First-principles data

We ran r²SCAN on the (001) surface of PrHg6 in P4/mmm and found that its work function is 3.61 eV.
When the (310) surface of Tm2CdGe2 in P4/mbm, #127 is calculated with r²SCAN, the work function is 3.78 eV.
When the (010) surface of CaPdIn4 in Cmcm, #63 is calculated with r2SCAN+rVV10, the work function is 4.18 eV.
We ran r²SCAN on the (10-12) surface of HfN in P63/mmc and found that its work function is 3.59 eV. Experiment gives HfN (Fm-3m) a work function of 3.7 eV.
We ran r²SCAN on the (01-12) surface of Ti2Re in P-3m1 and found that its work function is 3.97 eV.
We ran r²SCAN on the (01-12) surface of MnCoGa in P-3m1 and found that its work function is 4.58 eV.
We ran r²SCAN on the (311) surface of KPt2 in Fd-3m, #227 and found that its work function is 3.50 eV.
We ran r²SCAN on the (100) surface of Pr2Rh2Cu in C2/c, #15 and found that its work function is 2.87 eV.
When the (201) surface of ZrMo7 in P4/mmm is calculated with r²SCAN, the work function is 3.90 eV.
We ran r²SCAN on the (301) surface of Pt2Ge3 in Pnma, #62 and found that its work function is 4.68 eV.
We ran r²SCAN on the (011) surface of NaGd4S5 in Immm, #71 and found that its work function is 2.09 eV.
We ran r²SCAN on the (10-12) surface of TlSc4N3 in P6_3/mmc, #194 and found that its work function is 3.04 eV.
When the (121) surface of Pr3Cu4Si4 in Immm is calculated with r²SCAN, the work function is 3.65 eV.
When the (100) surface of Ag2Te3 in Fdd2 is calculated with r2SCAN+rVV10, the work function is 4.88 eV.
We ran r2SCAN+rVV10 on the (112) surface of MgNiIn4 in Cmcm, #63 (spin-restricted) and found that its work function is 4.11 eV.
We ran r²SCAN on the (100) surface of ZnIn5O8 in F-43m, #216 and found that its work function is 3.76 eV.
We ran r²SCAN on the (010) surface of Y2Rh3Ga5 in Ibam, #72 and found that its work function is 3.84 eV.
We ran r2SCAN+rVV10 on the (110) surface of ZrZn in Pm-3m and found that its work function is 4.16 eV.
When the (301) surface of Hg8In in I4/mmm, #139 is calculated with r2SCAN+rVV10, the work function is 4.29 eV.
We ran r²SCAN on the (01-15) surface of ZrNb2C2 in R-3m, #166 and found that its work function is 4.02 eV.
When the (10-11) surface of hexagonal magnesium diboride is calculated with r²SCAN, the work function is 3.55 eV.
We ran r²SCAN on the (210) surface of Os2NbGa in Fm-3m, #225 and found that its work function is 4.06 eV.
When the (110) surface of zirconium monogermanide (ZrGe) in Pnma, #62 is calculated with r²SCAN, the work function is 3.65 eV.
We ran PBEsol on the (201) surface of Y3NiGe2 in Pnma, #62 (spin-restricted) and found that its work function is 3.62 eV.